crystal, space group, system, functional, remark, density of states within about 0.2 eV of the Fermi energy [states/eV per atom]
Si2CGe, Pmn21, -, WC, -, 0.109
PdNiGeSi, -, "(010) film, about 12 Å thick (on the ordered crystal's own axes), with Pt for the outermost Ge", DFT-PBE, -, 0.531
WMoN₂(11-20) slab, P3m1, 4.4 Å slab, DFT-PBEsol, -, 0.426
VSn₂PtS₈, P2, "isolated sheet, thickness 1 layer", PBE+D3(BJ), doubtful: the cell's symmetry or starting geometry may have kept it from a lower structure, 0.279